1. CHNC(ads) → HCN(ads) + C(ads) on Mo(111): rev-vdW-DF2 (remark: not checked against measurements) ΔEr (each adsorbed species calculated separately) -0.63 eV
2. pristine Ru(0001), reaction MoCp2H2 → MoH(C5H5)2* + H* (MoCp2H2 = bis(cyclopentadienyl)dihydridomolybdenum), 1.01 nm² surface unit cell: r2SCAN+rVV10 (remark: not checked against measurements; a structure isn't fully relaxed) adsorbed-product state energy with respect to the isolated reactants -2.73 eV